DFT results

Tl3BiCl6 in P42/m, tetragonal, (001)-oriented surface, terminated by 2 Cl, with Tl3BiCl2 beneath
functional: r2SCAN+rVV10
E_surf: 0.2 J m-2

SrPtSbO6 in P312, trigonal, (0001)-oriented surface, terminated by half a layer of Sr, with 3 O beneath
functional: r2SCAN
E_surf: 0.8 J m-2

BaMn4O8 in I4/m, (001) surface, ending in BaMn4O8 over BaMn4O8
functional: r2SCAN
E_surf: 1.3 J m-2

Na2Cr2O7 in P-1, (101) surface, ending in O over NaO2
functional: r2SCAN
E_surf: 0.2 J m-2

ZrRh3B in Pm-3m, cubic, (110)-oriented surface, terminated by half a layer of Rh, with ZrRhB beneath
functional: r2SCAN
E_surf: 2.3 J m-2

MoFe2B4 in Immm, (112) surface, ending in B over FeB
functional: r2SCAN
E_surf: 2.0 J m-2

Sn4Te3Se in Cmmm, orthorhombic, (010)-oriented surface, terminated by half a layer of Sn2Te2, with Sn2TeSe beneath
functional: r2SCAN+rVV10
E_surf: 0.4 J m-2

AgMg2InSe4 in Cm, monoclinic, (010)-oriented surface, AgMg2InSe4-terminated, with AgMg2InSe4 beneath
functional: r2SCAN+rVV10
E_surf: 0.5 J m-2

BaAu2SiSe4 in I222, orthorhombic, (010)-oriented surface, terminated by 2 Se, with BaAu2Si beneath
functional: r2SCAN+rVV10
E_surf: 0.3 J m-2

Ag2FeGeSe4 in Pmn21, orthorhombic, (110)-oriented surface, Fe-terminated, with Se beneath
functional: r2SCAN
E_surf: 0.2 J m-2

NbSi in Cmcm, (010) surface, ending in Si over Nb
functional: r2SCAN
E_surf: 1.7 J m-2

Ca5Pd2In in I4/mcm, tetragonal, (001)-oriented surface, terminated by half a layer of In, with 2 Ca beneath
functional: r2SCAN
E_surf: 0.7 J m-2

Zr3TiBi2 in Immm, orthorhombic, (011)-oriented surface, terminated by half a layer of Ti, with Bi beneath
functional: r2SCAN
E_surf: 1.5 J m-2

MnSb2O6 in P-31m, (10-11) surface, ending in O over O and Sb
functional: r2SCAN+U
E_surf: 1.1 J m-2

B2 AuZn in Pm-3m, cubic, (100)-oriented surface, terminated by half a layer of Au, with Zn beneath
functional: r2SCAN
E_surf: 1.1 J m-2

spinel CdIn2S4, (110)-oriented surface, terminated by half a layer of S, with half a layer of In, half a layer of S and CdInS2 beneath
functional: r2SCAN
E_surf: 0.7 J m-2